Formula, System, Method, Remark, Result
pair of neutral Y and Pb atoms in vacuum, "vs. Ecm, classical scattering on the repulsive part of V(r), lowest state found", scalar-relativistic MP2, not checked against measurements, momentum-transfer cross section (at 100 eV) 5.79 Å²; momentum-transfer cross section (at 300 eV) 3.64 Å²; momentum-transfer cross section (at 1000 eV) 2.07 Å²; momentum-transfer cross section (at 3000 eV) 1.13 Å²
(101) face of low cristobalite (SiO2) bearing 4.9 F atoms per nm², "etch step (*O)SiF3 + H(g) → *OH + SiF3(g) (H• breaking the last Si-O back bond, from the O side; once the site has reacted with 2 HF), cell area 1.63 nm²", RPBE//r2SCAN+rVV10, r2SCAN+rVV10 missed its lab check on barriers; a lower path may exist; semilocal DFT tends to lower or remove radicals' barriers, "activation barrier (from the adsorbed state) 1.34 eV; transition-state energy (relative to the separated reactants) 1.44 eV; reverse barrier (from the adsorbed products) 1.11 eV; overall barrier (largest rise from any state to a later one, desorption included) 1.44 eV"
aqueous cleavage of the Si-Si bond of SiH2-SiH2 in the ring SiH2(SiH2)3 (a cluster model of amorphous silicon) by HF, "plus 3 explicit H2O, etchant conc. 1 M, proceeding associatively", PBE0-D3(BJ)/SMD//B3LYP-D4, this method missed its lab check, "Gibbs energy of the reactant complex relative to the separated reactants (25 °C) 32.6 kJ/mol; Gibbs energy of the first transition state relative to the separated reactants (Si-F forms and 2 H transfers, 25 °C) 71.6 kJ/mol; Gibbs energy of the first intermediate relative to the separated reactants (adduct, 25 °C) 65.7 kJ/mol; Gibbs energy of the second transition state relative to the separated reactants (Si-Si breaks, 25 °C) 73.3 kJ/mol; Gibbs energy of the second intermediate relative to the separated reactants (with the bond broken and a new group on the center, 25 °C) 60.7 kJ/mol; Gibbs energy of the third transition state relative to the separated reactants (2 H transfers, 25 °C) 60.8 kJ/mol"
otherwise H-covered 4H-SiC(000-1), "reaction SiCl4(g) → SiCl3* + Cl* (dissociative adsorption) at two neighbouring top atoms (bare C and bare C), 0.98 nm² cell", HSE06-D3(BJ)//r2SCAN+rVV10, r2SCAN+rVV10 missed its lab check on barriers; a spin crossing wasn't calculated, activation barrier (from the adsorbed state) 1.10 eV; transition-state energy (relative to the separated reactants) 0.52 eV; reverse barrier 3.59 eV; overall barrier (largest rise from any state to a later one) 1.10 eV
planar-constrained hexagonal h-Ga0.75Sc0.25N with 2.08% of the cations replaced by B, "zero external stress, random alloy modelled by one Ga35Sc12BN48 SQS", LDA, not checked against measurements, lattice constant a 3.366 Å; lattice constant c 4.559 Å
amorphous WO3 with 4.1 OH per nm² (a model of tungsten's native oxide), "inhibitor layer of ethanol (bound by EtOH + OH* → C2H5O* + H2O), 1.46 nm² cell", optB88-vdW//r2SCAN+rVV10, r2SCAN+rVV10 missed its lab check on layers' densities and losses; another form might fill its gaps; one patch of a glass that a learned potential made; this layer may not form, saturation coverage (until sites run out or further molecules gain over 0.5 eV less than the first) 3.4 molecules per nm²
InGaZnO4 in a low-density amorphous state at 5.53 g/cm³, "Zn atom (neighbours O at 1.87, 1.91 and 1.92 Å; H at 1.76 Å; nearest metal Zn at 2.81 Å; 1.76 Å from the defect) at interstitial H (charge 0; as H on metal; nearest metals Zn at 1.7 Å, Zn at 1.8 Å, Ga at 2.6 Å, Ga at 3.3 Å and Zn at 3.3 Å)", LAK on r2SCAN geometries, a learned potential made the glass; the isotropic part lacks core polarization; this form is never the stable one in HSE06, isotropic ⁶⁷Zn hyperfine coupling -37.8 MHz; principal ⁶⁷Zn hyperfine value (smallest in size) -22.6 MHz; principal ⁶⁷Zn hyperfine value (middle in size) -38.7 MHz; principal ⁶⁷Zn hyperfine value (largest in size) -52.0 MHz
gas-phase reaction Al(CH3O)I2 → AlI2 + CH3O, -, CCSD(T)//PBE0-D3(BJ), not checked against measurements, reaction enthalpy at 298 K 463.3 kJ/mol